## diamond (Fd-3m) with Tl on 1.56% of the C sites (2.8×10²¹ cm⁻³), periodic array of neutral dopants, at the undoped r2SCAN lattice, no spin-orbit coupling
r²SCAN results
remark: not checked against measurements; the valence band edge is ill-defined
calculated ⟨EIB⟩ − EV of the lowest minority-spin gap impurity band: 0.77 eV
calculated lower edge of the lowest minority-spin in-gap impurity band relative to the VBM: 0.55 eV
calculated top of the lowest impurity band in the minority-spin channel in the band gap, measured from the valence band maximum: 1.53 eV
electron occupation of the lowest spin-down (minority) impurity band in the gap: 96 %
fraction on Tl of the lowest minority-spin impurity band in the gap: 29 %
site-projected weight on the neighbors of Tl (lowest in-gap impurity band, minority spin): 38 %

## Si₃Ge (P-4m2) with a substitutional Mg concentration of 7.5×10²⁰/cm³ (6.25% of Ge lattice sites), ordered alloy, periodic array of neutral dopants, at the undoped r2SCAN lattice, no spin-orbit coupling
HSE06 on r2SCAN geometries results
remark: not checked against measurements; its carriers are neither clearly free nor bound; the valence band edge is ill-defined
calculated ⟨EIB⟩ − EV of the lowest minority-spin gap impurity band: 0.15 eV
calculated lower edge of the lowest minority-spin in-gap impurity band relative to the VBM: 0.05 eV
calculated top of the lowest impurity band in the minority-spin channel in the band gap, measured from the valence band maximum: 0.51 eV
electron occupation of the lowest spin-down (minority) impurity band in the gap: 57 %
fraction on Mg of the lowest minority-spin impurity band in the gap: 5 %
site-projected weight on the neighbors of Mg (lowest in-gap impurity band, minority spin): 33 %